First-principles data

Formula; Space group; Functional; Result
monoclinic Li₄PtCrO₆; No. 5; r2SCAN shifted to the HSE06 gap; "theoretical absorption threshold measured from the band-gap energy 0.17 eV; absorption threshold for vertical transitions at α = 10 μm⁻¹ 2.17 eV; direct absorption coefficient at 589 nm 8.1 per μm; η_max of an ideal 0.5 μm thick solar cell (direct transitions only) 21.1 %"
orthorhombic Ti₆InAl₅; No. 71; r2SCAN meta-GGA; "bare plasma frequency ωpl 3.54 eV; √⟨v_F²⟩ 3.34 ×10⁵ m/s; ρ0 × λ 13.9 ×10⁻¹⁶ Ω m²; lowest Drude plasma frequency 2.64 eV; ωp,max 4.04 eV; resistivity scaling figure of merit ρλ for the best axis 10.9 ×10⁻¹⁶ Ω m²"
V2PdPt9; P4/mmm; r2SCAN + SOC; "MAE/V 3.26 MJ/m³; E_MCA 1.8 meV per magnetic atom"
monoclinic Na₃ScNp₂S₆; No. 12; r2SCAN meta-GGA; "Sc 3d orbital occupancy per atom 1.6; Np 6d orbital occupancy per atom 2.0; Np 5f orbital occupancy per atom 4.2; occupied Np 5f band centre relative to the VBM -0.77 eV; S 3p orbital occupancy per atom 4.8; occupied S 3p band centre relative to the VBM -3.43 eV"
C7H4Ag2O6S; C2/c; r2SCAN+rVV10; "average QTAIM charge of Ag 0.71 e; average QTAIM charge of H 0.24 e; average QTAIM charge of C 0.29 e; average QTAIM charge of O -1.30 e; average QTAIM charge of S 3.36 e"
tetragonal Zr₂RhIr₃Si₄; No. 115; r2SCAN meta-GGA; "imaginary part of the interband dielectric function at 3 eV 14; imaginary part of the interband dielectric function at 5 eV 10"
tetragonal WMnNi₂; No. 139; r2SCAN meta-GGA; "logarithmic derivative of the magnetic moment with respect to volume 1.22; bulk modulus of elasticity 217 GPa"
monoclinic KNpF₅; No. 15; r2SCAN meta-GGA; theoretical electronic band gap 1.9 eV